Calculations on a (100) film of Sr2NiO3Cl (about 8 Å thick, with Mn for the outermost Ni) with r²SCAN yield an ionization potential of 4.21 eV. Calculations on PdPtF8 (space group Imm2) with HSE06 yield a mean distance from Pt to its 6 nearest neighbours of 1.955 Å. Calculations on Mg3FeAl9Si5 (space group P-62m) with vdW-DF3-opt1 yield a density of states within about 0.4 eV of the Fermi level of 0.244 states/eV per atom. Calculations on neutral Ge_Au in Ba3Au2Ge4 (space group C2/m) (27 atoms/cell) with LDA yield a density of states within about 0.4 eV of the Fermi level of 0.467 states/eV per atom. With r2SCAN+SOC, we obtain for neutral V_N (next to 3 Nb and 3 Zr) in ordered Zr0.5Ti0.5NbN2 (space group P3m1) (pure-element reservoirs, 32-atom supercell) (remark: doubtful: it includes the strain energy of another functional's geometry) a defect formation energy of 3.40 eV. Calculations on a sheet of ZrSnSe4 (space group P2/c) (1 layer) with r²SCAN yield an ionization potential of 6.30 eV. With optB88-vdW, we obtain for Al3As2Sb (space group Pmn21) a calculated widest gap near the Fermi level of 0.843 eV and a calculated gap between filled and empty levels of 0.843 eV. Calculations on Ca3In4O9 (space group R32) with HSE06 yield a density of 5.428 g/cm³, a mean distance to the nearest neighbour of 2.173 Å, a lattice constant a of 5.643 Å, a lattice constant c of 24.07 Å and a mean distance from Ca to its 3 nearest neighbours of 2.301 Å. With r²SCAN, we obtain for neutral La_Mg in Mg3La3PdAu2 (space group P31m) (54 atoms/cell) a mean outward shift of the defect site's first shell of neighbours of 0.117 Å and a largest shift of a host atom of 0.174 Å. With WC, we obtain for a (100)-oriented SrCuCrAs2 surface (space group I-4m2) (slab thickness = 6.0 Å) a density of states within about 0.2 eV of the Fermi level of 0.440 states/eV per atom, a spin polarisation near the Fermi level of 64.95 % and a largest spin moment on one atom of 3.379 μB. Calculations on Ge_Si (site 1 of 3) in Ca2Pt3ZnSi4 (space group C222) (1 of 12 replaced) with r²SCAN yield a density of states within about 0.4 eV of the Fermi level of 0.367 states/eV per atom. With HSE06, we obtain for Li2MgZrSe3S (space group Pm) a calculated band gap of 1.19 eV. Calculations on neutral V_Ir (site 1 of 2) in Ti4MoIr3 (space group I4/mmm) (pure-element reservoirs, 32-atom supercell) with r2SCAN+SOC (remark: doubtful: it includes the strain energy of another functional's geometry) yield a defect formation energy of 3.89 eV. With GGA-PBEsol, we obtain for Fe substituting for Ni in YbNi4Cd (space group F-43m) (1 in 16) a lattice constant a of 6.905 Å, a mean distance from the doped site to its 6 nearest neighbours of 2.413 Å and a change in volume per atom of 0.531 %. With r2SCAN+D3(BJ), we obtain for P_Se (site 5 of 5) in HfPt2SSe5 (space group P3m1) (1 of 20 replaced) a lattice constant a of 3.700 Å, a lattice constant c of 16.35 Å, a mean distance from the doped site to its 3 nearest neighbours of 2.530 Å and a change in volume per atom of -2.762 %. Calculations on a (100)-oriented Ni6SiS2 surface (space group I4mm) (slab thickness = 3.5 Å) with MACE-MPA-0 (machine-learned potential) yield a surface energy of 1.29 J/m². Calculations on an isolated sheet of TiGeTe4 with GGA-PBEsol yield an ionization potential of 4.44 eV. Calculations on K_Li in ilmenite-type lithium niobate (1 of 8 replaced) with DSH yield a calculated widest gap near the Fermi level of 6.764 eV and a calculated gap between filled and empty levels of 6.764 eV. Measurements on undoped LiNbO3 (R3c) find an optical gap of 3.81 eV (powder, direct allowed Tauc fit, UV-Visible Tauc plot). Calculations on InAlBP3 (space group P3m1) with r²SCAN yield an energy of formation of -0.18 eV per atom. Calculations on Ce2Ru2Al (space group Cmce) with r2SCAN+SOC yield a density of states within about 0.2 eV of the Fermi level of 1.355 states/eV per atom. With HSE06, we obtain for a (010)-oriented Pt5Ni surface (space group Cmmm) (slab thickness = 5.8 Å) (remark: doubtful: it includes the strain energy of another functional's geometry) a surface energy of 1.74 J/m². With r²SCAN, we obtain for a sheet of Zr2TiSe6 (space group P-31m) (2 layers) an electron affinity of 5.34 eV. Calculations on the (001) surface of CsHg2GaTe4 (space group I222) (4.7 Å film) with r²SCAN yield an electron affinity of 3.04 eV. Calculations on Ba3ScFe2O9 (space group P-3m1) with HSE06 yield a density of states within about 0.4 eV of the Fermi level of 0.121 states/eV per atom, a spin polarisation near the Fermi level of 89.93 % and a largest spin moment on one atom of 3.376 μB. Calculations on RbKNaLiTe2 (space group Pmm2) with TASK (remark: doubtful) yield a hole mass (harmonic mean over directions) of 1.226 m_e. With optB88-vdW, we obtain for a (100)-oriented ordered Hg0.6Zn0.4Te surface (space group C2) (slab thickness = 5.0 Å) an ionization potential of 5.02 eV. With HSEsol, we obtain for the (001) surface of cotunnite-type MnF2 (space group Pnma) (3.4 Å film) (remark: not the ground state) a largest spin moment on one atom of 4.414 μB. With r²SCAN, we obtain for Pt_B in AgBC4N4 (silver tetracyanoborate) (space group P-43m) (1 of 4 replaced) a net spin moment of the cell of 1 μB and a largest spin moment on one atom of 0.139 μB. Calculations on Fe_Cu in Hf3Cu2Zn3 (space group P-62m) (1 of 6 replaced) with r²SCAN yield a lattice constant a of 6.577 Å, a lattice constant c of 3.547 Å, a mean distance from the doped site to its 9 nearest neighbours of 2.587 Å and a change in volume per atom of -0.376 %. Calculations on a (001)-oriented slab of TaPt2 (film thickness ca. 8 Å, Miller–Bravais indices {11-20} in the hexagonal parent, Nb substitution at the outermost Ta positions) with HSE06 yield a calculated band gap of 0.00 eV. With HSE06, we obtain for a (0001)-oriented Pt7Pd2 surface (space group P-31m) (slab thickness = 13.5 Å) a density of states within about 0.2 eV of the Fermi level of 1.298 states/eV per atom. With r2SCAN+rVV10, we obtain for the (100) surface of Ge3Si (space group P21/m) (13.7 Å film, hydrogen-capped) (remark: doubtful: it includes the strain energy of another functional's geometry) a surface energy relative to the bulk and H2 molecules of 0.428 J/m².